Calculated properties

LDA gives Al4MgZnO8 (F-43m) an energy of mixing from Al2ZnO4 and Al2MgO4 in the Fd-3m structure of -1.620 meV/atom.